First-principles data

r2SCAN+rVV10 shifted to the HSE06 gap gives Nd<sub>2</sub>(XeF<sub>2</sub>)<sub>5</sub>(AsF<sub>6</sub>)<sub>6</sub> (C2/m) a refractive index n along [010] at λ = 589 nm of 1.43, a n at 589 nm along the indicatrix axis 52° from the crystallographic c axis of 1.49 and a refractive index at 589 nm in a direction 38° from the a axis of 1.61.
r2SCAN+rVV10 shifted to the HSE06 gap gives C12H14AgF6N6P (C2/c) a refractive index at 589 nm in a direction 33° from the a axis of 1.62, a refractive index n along [010] at λ = 589 nm of 1.84 and a n at 589 nm along the indicatrix axis 50° from the crystallographic c axis of 1.96.
r2SCAN+rVV10 shifted to the HSE06 gap predicts that Tl<sub>2</sub>AgNp<sub>3</sub>S<sub>8</sub> (Cm) has a refractive index n along [010] at λ = 589 nm of 2.37, a 589 nm index of refraction with vibration direction approximately normal to (100) of 2.41 and a n at 589 nm along the indicatrix axis 8° from the crystallographic c axis of 2.72.
r2SCAN+rVV10 shifted to the HSE06 gap gives Cs2K3TlBr6 (C2/m) a n at 589 nm along the indicatrix axis 47° from the crystallographic c axis of 1.74, a refractive index n along [010] at λ = 589 nm of 1.74 and a refractive index at 589 nm in a direction 33° from the a axis of 1.76.
r2SCAN+rVV10 shifted to the HSE06 gap predicts that Zn(NH<sub>3</sub>)<sub>2</sub>Se<sub>4</sub> (P2<sub>1</sub>) has a n at 589 nm along the indicatrix axis 26° from the crystallographic c axis of 2.36, a refractive index n along [010] at λ = 589 nm of 2.74 and a refractive index at 589 nm in a direction 49° from the a axis of 3.01.
r2SCAN shifted to the HSE06 gap gives Si (P21/m) a refractive index n along [010] at λ = 589 nm of 3.85, a refractive index at 589 nm in a direction 34° from the a axis of 3.88 and a n at 589 nm along the indicatrix axis 19° from the crystallographic c axis of 4.20. As measured, Si (Fd-3m) has a refractive index of 3.5 (at 1300 nm).
r2SCAN+U shifted to the HSE06 gap predicts that Ca<sub>2</sub>Mo<sub>3</sub>O<sub>8</sub> (P6<sub>3</sub>mc) has an index of refraction at 589 nm for light polarized perpendicular to the c-axis of 2.39 and a n (E ∥ c, λ = 589 nm) of 2.01.
r2SCAN+rVV10 shifted to the HSE06 gap gives CaAtBr (C2/m) a refractive index at 589 nm in a direction 6° from the a axis of 1.98, a refractive index at 589 nm approximately along c* of 2.00 and a refractive index n along [010] at λ = 589 nm of 2.02.
r2SCAN+U+rVV10 shifted to the HSE06 gap predicts that Tl<sub>2</sub>FeCl<sub>3</sub>F (Immm) has a refractive index at 589 nm for light polarized along a of 2.13, a refractive index n along [010] at λ = 589 nm of 2.16 and a n (E ∥ c, λ = 589 nm) of 2.13.
r2SCAN shifted to the HSE06 gap gives Na<sub>2</sub>Hg<sub>3</sub>S<sub>4</sub> (Pbca) a refractive index at 589 nm for light polarized along a of 2.82, a refractive index n along [010] at λ = 589 nm of 2.68 and a n (E ∥ c, λ = 589 nm) of 2.51.
r2SCAN shifted to the HSE06 gap + SOC predicts that NaAtO3 (Pnma) has a refractive index at 589 nm for light polarized along a of 2.03, a refractive index n along [010] at λ = 589 nm of 2.29 and a n (E ∥ c, λ = 589 nm) of 2.22.
r2SCAN shifted to the HSE06 gap gives monoclinic KH<sub>2</sub>PO<sub>4</sub> (P2<sub>1</sub>) a refractive index at 589 nm in a direction 18° from the a axis of 1.50, a refractive index n along [010] at λ = 589 nm of 1.52 and a n at 589 nm along the indicatrix axis 16° from the crystallographic c axis of 1.53. As measured, KH2PO4 (I-42d) has a refractive index of 1.51 (at 579 nm, in the basal plane, 293 K).
r2SCAN shifted to the HSE06 gap gives Ce<sub>3</sub>As<sub>2</sub>N<sub>2</sub> (C2/m) a refractive index at 589 nm approximately along c* of 3.41, a refractive index n along [010] at λ = 589 nm of 3.81 and a refractive index at 589 nm in a direction 9° from the a axis of 3.66.
r2SCAN+rVV10 shifted to the HSE06 gap gives Cs<sub>3</sub>OsN<sub>3</sub> (P6<sub>3</sub>/m) an index of refraction at 589 nm for light polarized perpendicular to the c-axis of 2.07 and a n (E ∥ c, λ = 589 nm) of 1.86.
r2SCAN+rVV10 shifted to the HSE06 gap predicts that MgCd2Br6 (C2/m) has a refractive index at 589 nm in a direction 38° from the a axis of 1.96, a refractive index n along [010] at λ = 589 nm of 2.00 and a n at 589 nm along the indicatrix axis 50° from the crystallographic c axis of 2.00.
r2SCAN+rVV10 shifted to the HSE06 gap predicts that Li2HgGeSe4 (I-42m) has an index of refraction at 589 nm for light polarized perpendicular to the c-axis of 2.95 and a n (E ∥ c, λ = 589 nm) of 2.83.
r2SCAN+rVV10 shifted to the HSE06 gap gives MgMnSe<sub>2</sub> (R3m) an index of refraction at 589 nm for light polarized perpendicular to the c-axis of 2.35 and a n (E ∥ c, λ = 589 nm) of 2.31.
r2SCAN+U+rVV10 shifted to the HSE06 gap gives (NH4)3Fe(PO3F)2F2 (P21/m) a refractive index at 589 nm normal to the ab plane of 1.56, a refractive index at 589 nm for light polarized along a of 1.58 and a refractive index n along [010] at λ = 589 nm of 1.60.
r2SCAN+rVV10 shifted to the HSE06 gap gives Rb<sub>2</sub>Nb<sub>2</sub>P<sub>2</sub>S<sub>11</sub> (P2<sub>1</sub>/m) a 589 nm index of refraction with vibration direction approximately normal to (100) of 2.35, a n at 589 nm along the indicatrix axis 4° from the crystallographic c axis of 2.47 and a refractive index n along [010] at λ = 589 nm of 2.55.
r2SCAN+rVV10 shifted to the HSE06 gap predicts that Au<sub>2</sub>GeTe<sub>2</sub> (P2<sub>1</sub>/c) has a refractive index n along [010] at λ = 589 nm of 3.50, a n at 589 nm along the indicatrix axis 48° from the crystallographic c axis of 4.04 and a refractive index at 589 nm in a direction 40° from the a axis of 4.22.
r2SCAN shifted to the HSE06 gap predicts that Sr<sub>2</sub>CaAl<sub>2</sub>P<sub>4</sub> (C2/m) has a refractive index n along [010] at λ = 589 nm of 3.09, a refractive index at 589 nm in a direction 29° from the a axis of 3.12 and a n at 589 nm along the indicatrix axis 49° from the crystallographic c axis of 3.41.
r2SCAN shifted to the HSE06 gap predicts that LiAg<sub>2</sub>PS<sub>4</sub> (I-42m) has an index of refraction at 589 nm for light polarized perpendicular to the c-axis of 2.41 and a n (E ∥ c, λ = 589 nm) of 2.55.
r2SCAN+rVV10 shifted to the HSE06 gap predicts that Li<sub>2</sub>YCl<sub>5</sub> (Cmcm) has a refractive index at 589 nm for light polarized along a of 1.69, a refractive index n along [010] at λ = 589 nm of 1.71 and a n (E ∥ c, λ = 589 nm) of 1.74.
r2SCAN+U+rVV10 shifted to the HSE06 gap predicts that CsV(C<sub>2</sub>O<sub>4</sub>)<sub>2</sub>·6H<sub>2</sub>O (C2/m) has a refractive index at 589 nm in a direction 16° from the a axis of 1.48, a refractive index n along [010] at λ = 589 nm of 1.55 and a n at 589 nm along the indicatrix axis 27° from the crystallographic c axis of 1.71.
r2SCAN+U+rVV10 shifted to the HSE06 gap predicts that CrGe<sub>2</sub>Br<sub>6</sub> (C2/m) has a refractive index at 589 nm in a direction 29° from the a axis of 2.14, a n at 589 nm along the indicatrix axis 33° from the crystallographic c axis of 2.28 and a refractive index n along [010] at λ = 589 nm of 2.28.
r2SCAN+U shifted to the HSE06 gap predicts that Li2MnCl5 (Cm) has a n at 589 nm along the indicatrix axis 9° from the crystallographic c axis of 1.68, a 589 nm index of refraction with vibration direction approximately normal to (100) of 1.97 and a refractive index n along [010] at λ = 589 nm of 1.97.
r2SCAN shifted to the HSE06 gap predicts that Sr<sub>2</sub>BiSbO<sub>6</sub> (P2<sub>1</sub>/c) has a n at 589 nm along the indicatrix axis 17° from the crystallographic c axis of 2.16, a refractive index n along [010] at λ = 589 nm of 2.18 and a refractive index at 589 nm in a direction 18° from the a axis of 2.18.
r2SCAN+rVV10 shifted to the HSE06 gap gives 3R-ZrCl<sub>2</sub> an index of refraction at 589 nm for light polarized perpendicular to the c-axis of 5.00 and a n (E ∥ c, λ = 589 nm) of 2.33.
r2SCAN shifted to the HSE06 gap predicts that PbIn<sub>2</sub>S<sub>4</sub> (Pnma) has a refractive index at 589 nm for light polarized along a of 3.32, a refractive index n along [010] at λ = 589 nm of 3.27 and a n (E ∥ c, λ = 589 nm) of 3.31.
r2SCAN+rVV10 shifted to the HSE06 gap predicts that Ag<sub>3</sub>ZrBr<sub>7</sub> (Cm) has a n at 589 nm along the indicatrix axis 13° from the crystallographic c axis of 2.16, a refractive index n along [010] at λ = 589 nm of 2.19 and a refractive index at 589 nm in a direction 25° from the a axis of 2.23.
r2SCAN+rVV10 shifted to the HSE06 gap predicts that RbTlPbBr<sub>6</sub> (P312) has an index of refraction at 589 nm for light polarized perpendicular to the c-axis of 2.09 and a n (E ∥ c, λ = 589 nm) of 2.04.
r2SCAN shifted to the HSE06 gap gives SrYbSi4N7 (P6_3mc) an index of refraction at 589 nm for light polarized perpendicular to the c-axis of 2.02 and a n (E ∥ c, λ = 589 nm) of 2.01.